DFT results

gaseous SF5; PBE0-D3(BJ); molecular dipole moment 0.26 D; HOMO energy, E_HOMO -8.92 eV; calculated HOMO-LUMO separation 4.47 eV; vibrational zero-point energy 40.4 kJ/mol; standard molar entropy at 298 K 309 J/(mol K); ω of the strongest IR band (harmonic) 828 cm-1
gaseous BMe2(NCO), name: (isocyanato)dimethylborane; ωB97M-V without VV10//ωB97X-D3(BJ); electric dipole moment 2.09 D
gaseous Zn(CF3)2, name: bis(trifluoromethyl)zinc; ωB97M-V without VV10//ωB97X-D3(BJ); electric dipole moment 0.01 D
isolated I⁰–Ta⁰ atom pair, lowest state found, a positive value means Ta is the positive end of the dipole; scalar-relativistic r²SCAN; dipole moment at R = 1.5 Å 0.46 D; dipole moment at R = 1.6 Å 0.62 D; dipole moment at R = 1.8 Å 0.53 D; dipole moment at R = 2 Å 0.32 D; dipole moment at R = 2.2 Å 1.21 D; dipole moment at R = 2.4 Å 1.78 D
gaseous AlHCl, name: chlorohydridoaluminium; ωB97M-V without VV10//ωB97X-D3(BJ); electric dipole moment 1.67 D
gaseous SnCl3(NMe2); PBE0-D3(BJ); molecular dipole moment 2.88 D; HOMO energy, E_HOMO -7.18 eV; calculated HOMO-LUMO separation 4.82 eV; vibrational zero-point energy 224.5 kJ/mol; standard molar entropy at 298 K 442 J/(mol K); ω of the strongest IR band (harmonic) 2990 cm-1
isolated Be⁰–Y⁰ atom pair, lowest state found, a positive value means Y is the positive end of the dipole; scalar-relativistic r²SCAN; dipole moment at R = 1.4 Å 4.55 D; dipole moment at R = 1.5 Å 4.09 D; dipole moment at R = 1.6 Å 3.80 D; dipole moment at R = 1.8 Å 4.15 D; dipole moment at R = 2 Å 1.71 D; dipole moment at R = 2.2 Å 2.12 D
gaseous GeO(OH), name: hydroxooxogermanium; ωB97M-V without VV10//ωB97X-D3(BJ); electric dipole moment 1.73 D
gaseous GaCl2(iPr-amd), iPr-amd: N,N'-diisopropylacetamidinato; PBE0-D3(BJ); molecular dipole moment 6.35 D; HOMO energy, E_HOMO -6.73 eV; calculated HOMO-LUMO separation 6.20 eV; vibrational zero-point energy 649.9 kJ/mol; standard molar entropy at 298 K 568 J/(mol K); ω of the strongest IR band (harmonic) 1575 cm-1
gaseous Zn(iPrCp)2; PBE0-D3(BJ); molecular dipole moment 1.41 D; HOMO energy, E_HOMO -5.69 eV; calculated HOMO-LUMO separation 5.24 eV; vibrational zero-point energy 880.7 kJ/mol; standard molar entropy at 298 K 574 J/(mol K); ω of the strongest IR band (harmonic) 792 cm-1
gaseous Co(C15H26P)(CO) (C15H26P has SMILES CCP(CC)CC[c-]1c(C)c(C)c(C)c1C), from the crystal with space group P212121, 4 formula units per primitive cell; rev-vdW-DF2; electric dipole moment 3.84 D; ⟨Co–C⟩ 2.011 Å; ⟨Co–P⟩ 2.100 Å
gaseous MgCp(NHtBu); PBE0-D3(BJ); molecular dipole moment 0.52 D; HOMO energy, E_HOMO -5.50 eV; calculated HOMO-LUMO separation 5.05 eV; vibrational zero-point energy 579.5 kJ/mol; standard molar entropy at 298 K 464 J/(mol K); ω of the strongest IR band (harmonic) 805 cm-1
gaseous BH(OiPr), name: hydrido(isopropoxo)boron; ωB97M-V without VV10//ωB97X-D3(BJ); electric dipole moment 2.05 D
gaseous Si(CH3)3(Si(OH)3); ωB97X-D3(BJ); electric dipole moment 1.28 D
gaseous WOI, name: iodooxotungsten; ωB97M-V without VV10//ωB97X-D3(BJ); electric dipole moment 1.68 D
gaseous AlH2(OSiMe3); PBE0-D3(BJ); molecular dipole moment 0.51 D; HOMO energy, E_HOMO -7.83 eV; calculated HOMO-LUMO separation 6.77 eV; vibrational zero-point energy 337.5 kJ/mol; standard molar entropy at 298 K 435 J/(mol K); ω of the strongest IR band (harmonic) 1106 cm-1
gaseous RuH(OOSi(OSiH3)3)(tmm)(CO)2, tmm: trimethylenemethane; ωB97X-D3(BJ) (remark: a species has a lower, rearranged form); electric dipole moment 5.32 D
gaseous GeS2, name: germanium disulfide; ωB97M-V without VV10//ωB97X-D3(BJ); electric dipole moment 0.00 D
gaseous Zr(C4H14NSi2)(OiPr)(C5H5)2 (C4H14NSi2 has SMILES C[SiH](C)[N-][SiH](C)C), from the crystal with space group P21/c, 4 formula units per primitive cell, an ordered model of a disordered crystal; rev-vdW-DF2; electric dipole moment 2.45 D; ⟨Zr–O⟩ 1.958 Å; ⟨Zr–N⟩ 2.131 Å; ⟨Zr–C⟩ 2.578 Å
gaseous Mo(C5H4tBu)2Br2, from the crystal with space group P21212, 2 formula units per primitive cell; rev-vdW-DF2; electric dipole moment 7.36 D; lowest vibrational frequency in the harmonic approximation 37 cm-1; ⟨Mo–Br⟩ 2.639 Å; ⟨Mo–C⟩ 2.323 Å
gaseous W(CO)5(NMe3); PBE0-D3(BJ); molecular dipole moment 6.60 D; HOMO energy, E_HOMO -6.23 eV; calculated HOMO-LUMO separation 4.32 eV; vibrational zero-point energy 435.5 kJ/mol; standard molar entropy at 298 K 546 J/(mol K); ω of the strongest IR band (harmonic) 2038 cm-1
isolated Ba⁰–La⁰ atom pair, lowest state found, a positive value means La is the positive end of the dipole; scalar-relativistic r²SCAN; dipole moment at R = 0.35 Å -0.02 D; dipole moment at R = 0.4 Å -0.44 D; dipole moment at R = 0.45 Å -0.49 D; dipole moment at R = 0.5 Å -0.90 D; dipole moment at R = 0.6 Å -0.26 D; dipole moment at R = 0.7 Å -0.14 D
gaseous Zr(NMe2)3(O2CH); PBE0-D3(BJ); molecular dipole moment 0.72 D; HOMO energy, E_HOMO -6.07 eV; calculated HOMO-LUMO separation 5.65 eV; vibrational zero-point energy 702.9 kJ/mol; standard molar entropy at 298 K 599 J/(mol K); ω of the strongest IR band (harmonic) 2973 cm-1
gaseous V(NH2)2, name: diamidovanadium; ωB97M-V without VV10//ωB97X-D3(BJ); electric dipole moment 0.69 D